First-principles data

At the r²SCAN+rVV10 with HSE06 band edges level, Pr incorporated on the Sn sublattice in 1T-SnSe2 [P-3m1, No. 164] (remark: 4f levels left out) shows a (0/1-) acceptor level above the valence band of 0.42 eV and a (0/1-) acceptor level below the conduction band of 0.88 eV.
According to r²SCAN with HSE06 band edges, an O self-interstitial in TiGeO4 [Cmmm, No. 65] (remark: further charges may be stable) has a (0/2-) transition level above the valence band of 2.58 eV and a (0/2-) transition level below the conduction band of 0.32 eV.
At the HSE06 level, C incorporated on the O sublattice in Ba3SiO5 [I4/mcm, No. 140] (at fractional coordinates (0.13, 0.63, 0.34), position 16l) shows a (0/1-) acceptor level above the valence band of 2.35 eV, a (0/1-) acceptor level below the conduction band of 2.66 eV, a (1-/2-) double acceptor level above the valence band of 3.14 eV and a (1-/2-) double acceptor level below the conduction band of 1.87 eV.
According to DD-RSH-CAM, interstitial N in ScWN3 [R3c] (remark: further charges may be stable) has a (5+/1+) transition level above the valence band of 1.75 eV, a (5+/1+) transition level below the conduction band of 0.64 eV, a (1+/1-) transition level above the valence band of 1.87 eV and a (1+/1-) transition level below the conduction band of 0.52 eV.